HSE06 hybrid DFT run on V_O with NH added, near the amorphous La2O3/amorphous SiO2 interface, 0.5 angstroms inside the La2O3 (amorphous) from interface 1 (remark: one site in one model; a metastable level; the passivant doesn't stay bonded at the defect; includes a wider rearrangement of the stack; involves a charge at which the stack's own anions bond to each other; an unsure charge correction; its depth differs with its charge; this method missed its lab check) finished: transition level above valence band of amorphous La2O3 (+5/+4) = 1.81 eV